Computed values

According to LDA, polar o-phase HfO₂ (Pca21, No. 29) with anion-site fractions of 1.56% N and 1.56% H (stress-free, Hf32O62NH cell, single domain, axis 1 the long one and 3 along the polarization as counted from fluorite) (remark: not checked against measurements) has a piezoelectric tensor component d33 of -2.1 pm/V, a piezoelectric tensor component d31 of -1.4 pm/V, a piezoelectric tensor component d32 of -1.9 pm/V, a piezoelectric tensor component d15 of -1.5 pm/V, a piezoelectric tensor component d24 of 7.1 pm/V and a d33,f with in-plane substrate clamping, along c of -3.18 pm/V. According to r2SCAN+rVV10, polar orthorhombic Hf₀.₅Zr₀.₅O₂ (space group Pca2_1) with 12.5% of the cations replaced by Al and 6.25% by Mo (stress-free, one quasi-random Hf13Zr13Al4Mo2O64 cell, single domain, axis 1 the long one and 3 along the polarization as counted from fluorite) (remark: not checked against measurements; uncertain, as one strain is very soft) has a piezoelectric tensor component d33 of -3.4 pm/V, a piezoelectric tensor component d31 of -12.1 pm/V, a piezoelectric tensor component d32 of -2.6 pm/V, a piezoelectric tensor component d15 of -13.4 pm/V and a piezoelectric tensor component d24 of 8.4 pm/V. At the r²SCAN level, polar orthorhombic ZrO₂ (space group Pca2_1) with 3.12% of the cations replaced by Si and 3.12% by Ce (stress-free, one quasi-random Zr30SiCeO64 cell, single domain, axis 1 the long one and 3 along the polarization as counted from fluorite) (remark: not checked against measurements; uncertain, as one strain is very soft) shows a piezoelectric tensor component d33 of -2.5 pm/V, a piezoelectric tensor component d31 of -5.3 pm/V, a piezoelectric tensor component d32 of -3.3 pm/V, a piezoelectric tensor component d15 of -6.7 pm/V and a piezoelectric tensor component d24 of 13.4 pm/V. At the r²SCAN level, wurtzite ZnO with Y on 12.5% of the cation sites and compensating vacancies on 6.25% of the cation sites (stress-free, one quasi-random Zn39Y6O48 cell, single domain) (remark: the same calculation in r2SCAN+rVV10 missed its lab check) shows a piezoelectric tensor component d33 of 13.5 pm/V, a piezoelectric tensor component d31 of -5.6 pm/V, a piezoelectric tensor component d15 of -12.1 pm/V and a d33,f with in-plane substrate clamping, along c of 8.23 pm/V. At the r2SCAN+rVV10 level, wurtzite BeO with Zn on 25% of the cation sites (stress-free, one quasi-random Be36Zn12O48 cell, single domain) (remark: not checked against measurements) shows a piezoelectric tensor component d33 of 2.3 pm/V, a piezoelectric tensor component d31 of -1.3 pm/V, a piezoelectric tensor component d15 of -1.9 pm/V and a d33,f with in-plane substrate clamping, along c of 1.61 pm/V. According to GGA-PBEsol, wurtzite ZnS alloyed with Cd at 8.33% of the cation sites (stress-free, one quasi-random Zn44Cd4S48 cell, single domain) (remark: not checked against measurements) has a piezoelectric tensor component d33 of 2.4 pm/V, a piezoelectric tensor component d31 of -1.5 pm/V, a piezoelectric tensor component d15 of -4.0 pm/V and a d33,f with in-plane substrate clamping, along c of 1.38 pm/V. According to LDA, polar orthorhombic (Pca21) Hf0.5Zr0.5O2 with Sr on 6.25% of the cation sites and W on 6.25% of the cation sites (stress-free, one quasi-random Hf14Zr14Sr2W2O64 cell, single domain, axis 1 the long one and 3 along the polarization as counted from fluorite) (remark: not checked against measurements) has a piezoelectric tensor component d33 of -3.7 pm/V, a piezoelectric tensor component d31 of -1.9 pm/V, a piezoelectric tensor component d32 of -1.9 pm/V, a piezoelectric tensor component d15 of -1.8 pm/V, a piezoelectric tensor component d24 of 9.7 pm/V and a d33,f with in-plane substrate clamping, along c of -5.09 pm/V.